DFT results

Ti₅Ru₆ (space group Immm, No. 71) / PBEsol / density of states within about 0.4 eV of the Fermi level: 0.699 states/eV per atom
PtPd₂Au (space group P4/mmm, No. 123) / r2SCAN / volume: 15.6 Å³ per atom
WTaPd4 (space group P4/mmm) / r2SCAN / volume: 15.4 Å³ per atom
V₂CrRuN₄ (space group P3m1, No. 156), -1.2% uniaxial strain parallel to [11̄00] / r2SCAN-L / theoretical band gap: 0.00 eV